Calculated properties

With DFT-r2SCAN, we obtain for tetragonal CaAuZn₂Si in I4mm an avg. Im ε_inter for λ from 800 to 2500 nm of 8.9.
With r2SCAN+rVV10, we obtain for monoclinic Ta₂RhSe₆ in C2/m an avg. Im ε_inter for λ from 800 to 2500 nm of 7.1.
Calculations on tetragonal La₂Pd₂Pt₅Sb in P4/mbm with DFT-r2SCAN yield an avg. Im ε_inter for λ from 800 to 2500 nm of 39.
Calculations on monoclinic Ba₃Pt₂Au₄ in C2/m with DFT-r2SCAN yield an avg. Im ε_inter for λ from 800 to 2500 nm of 6.7.
Calculations on orthorhombic HfNb₂Ru₅B₂ in Cmmm with DFT-r2SCAN yield an avg. Im ε_inter for λ from 800 to 2500 nm of 14.
Calculations on monoclinic Ca₂Ru₂BP₂ in C2/m with DFT-r2SCAN yield an avg. Im ε_inter for λ from 800 to 2500 nm of 14.
With DFT-r2SCAN, we obtain for tetragonal Ca₂Zn₃Ga₄Al in P4̄m2 an avg. Im ε_inter for λ from 800 to 2500 nm of 20.
Calculations on LT-TbTiGe with DFT-r2SCAN yield an avg. Im ε_inter for λ from 800 to 2500 nm of 18.
Calculations on tetragonal VCuAu₂ in P4/mmm with DFT-r2SCAN yield an avg. Im ε_inter for λ from 800 to 2500 nm of 38.
Calculations on trigonal Ta₃V₈Mo in P3m1 with DFT-r2SCAN yield an avg. Im ε_inter for λ from 800 to 2500 nm of 49.
With DFT-r2SCAN, we obtain for Ba2Pd6InGe in C2/m an avg. Im ε_inter for λ from 800 to 2500 nm of 24.
With DFT-r2SCAN, we obtain for Zr3Ni4Si2 in P-62m an avg. Im ε_inter for λ from 800 to 2500 nm of 27.
Calculations on tetragonal Rh₃PtGa₄ in I4/mmm with DFT-r2SCAN yield an avg. Im ε_inter for λ from 800 to 2500 nm of 19.
Calculations on orthorhombic YNiGe₃ in Cmmm with DFT-r2SCAN yield an avg. Im ε_inter for λ from 800 to 2500 nm of 26.
With DFT-r2SCAN, we obtain for tetragonal Au₁₂In₃Al in P4/mmm an avg. Im ε_inter for λ from 800 to 2500 nm of 12.
With DFT-r2SCAN, we obtain for BaPtAs2 in Cmcm an avg. Im ε_inter for λ from 800 to 2500 nm of 24.